With PBE, we obtain for the (010) surface plane of ordered NiGe0.5Si0.5 (No. 11) (film thickness 3.4 Å) a density of states within about 0.2 eV of the Fermi energy of 0.607 states/eV per atom.